Simulation summary

OsPdSb2Ti2 in I-42d | r²SCAN shifted to the HSE06 gap | refractive index at long wavelengths: 4.23 | electronic permittivity: 17.9 | refractive index at 589 nm: 5.57 | birefringence at long wavelengths: 0.017 | birefringence at 589 nm: 0.539 | onset of direct absorption at 1 per μm: 1.44 eV
SSeSn2 in Pmn21 | r²SCAN+rVV10 shifted to the HSE06 gap | refractive index at long wavelengths: 3.67 | electronic permittivity: 13.5 | refractive index at 589 nm: 5.02 | birefringence at long wavelengths: 0.195 | birefringence at 589 nm: 1.121 | onset of direct absorption at 1 per μm: 1.49 eV
KTl2I3 in Immm | r²SCAN+rVV10 shifted to the HSE06 gap | refractive index at long wavelengths: 2.16 | electronic permittivity: 4.65 | refractive index at 589 nm: 2.28 | birefringence at long wavelengths: 0.043 | birefringence at 589 nm: 0.069 | Abbe number: 12
thallium tungstate (Tl2WO4) in P-3m1 | r²SCAN shifted to the HSE06 gap | refractive index at long wavelengths: 2.06 | electronic permittivity: 4.25 | refractive index at 589 nm: 2.13 | birefringence at long wavelengths: 0.004 | birefringence at 589 nm: 0.012 | Abbe number: 23; vs experiment: Tl2WO4 (phase not stated): refractive index 2.08 (at 589 nm)
O9P2Ti2 in P-1 | r²SCAN shifted to the HSE06 gap | refractive index at long wavelengths: 1.74 | electronic permittivity: 3.01 | refractive index at 589 nm: 1.78 | birefringence at long wavelengths: 0.087 | birefringence at 589 nm: 0.097 | Abbe number: 26
Li3LuBr6 in C2/c | r²SCAN+rVV10 shifted to the HSE06 gap | refractive index at long wavelengths: 1.85 | electronic permittivity: 3.44 | refractive index at 589 nm: 1.89 | birefringence at long wavelengths: 0.013 | birefringence at 589 nm: 0.014 | Abbe number: 35
AgAmCl6Fr2 in Fm-3m | r²SCAN+rVV10 shifted to the HSE06 gap | refractive index at long wavelengths: 1.79 | electronic permittivity: 3.20 | refractive index at 589 nm: 1.85 | onset of direct absorption at 1 per μm: 2.55 eV | computed onset above band gap: 0.12 eV | onset of direct absorption at 10 per μm: 3.48 eV
GaNiO6Te in P-31c | r²SCAN+U shifted to the HSE06 gap | refractive index at long wavelengths: 3.09 | electronic permittivity: 9.57 | birefringence at long wavelengths: 2.006 | birefringence at 589 nm: 1.271 | onset of direct absorption at 1 per μm: 1.05 eV | computed onset above band gap: 0.06 eV
AgPbSbS3 in P21/c | r²SCAN shifted to the HSE06 gap+SOC | refractive index at long wavelengths: 3.43 | electronic permittivity: 11.8 | refractive index at 589 nm: 4.06 | birefringence at long wavelengths: 0.147 | birefringence at 589 nm: 0.422 | onset of direct absorption at 1 per μm: 1.25 eV
PSnTe3 in Pc | r²SCAN+rVV10 shifted to the HSE06 gap | refractive index at long wavelengths: 3.87 | electronic permittivity: 15.0 | refractive index at 589 nm: 4.77 | birefringence at long wavelengths: 0.188 | birefringence at 589 nm: 0.348 | onset of direct absorption at 1 per μm: 1.23 eV
F8Hg2KRh in P2/m | r²SCAN shifted to the HSE06 gap | refractive index at long wavelengths: 1.77 | electronic permittivity: 3.12 | refractive index at 589 nm: 1.82 | birefringence at long wavelengths: 0.151 | birefringence at 589 nm: 0.199 | onset of direct absorption at 1 per μm: 2.95 eV
Na4PrPu3S8 in R-3m | r²SCAN shifted to the HSE06 gap | refractive index at long wavelengths: 2.27 | electronic permittivity: 5.14 | refractive index at 589 nm: 2.46 | birefringence at long wavelengths: 0.251 | birefringence at 589 nm: 0.396 | onset of direct absorption at 1 per μm: 2.33 eV
BaSr2Ge3O9 in P-1 | r²SCAN shifted to the HSE06 gap | refractive index at long wavelengths: 1.73 | electronic permittivity: 3.00 | refractive index at 589 nm: 1.75 | birefringence at long wavelengths: 0.014 | birefringence at 589 nm: 0.014 | Abbe number: 49
Ba2Sb2Zn in Cmc21 | r²SCAN+rVV10 shifted to the HSE06 gap | refractive index at long wavelengths: 3.30 | electronic permittivity: 10.9 | refractive index at 589 nm: 4.14 | birefringence at long wavelengths: 0.056 | birefringence at 589 nm: 0.233 | onset of direct absorption at 1 per μm: 1.06 eV
Cs2BaSrF6 in P21/c | r²SCAN shifted to the HSE06 gap | refractive index at long wavelengths: 1.48 | electronic permittivity: 2.19 | refractive index at 589 nm: 1.49 | birefringence at long wavelengths: 0.002 | birefringence at 589 nm: 0.002 | Abbe number: 83
NpRbS2 in R-3m | r²SCAN+rVV10 shifted to the HSE06 gap | refractive index at long wavelengths: 2.42 | electronic permittivity: 5.88 | refractive index at 589 nm: 2.54 | birefringence at long wavelengths: 0.591 | birefringence at 589 nm: 0.799 | onset of direct absorption at 1 per μm: 1.46 eV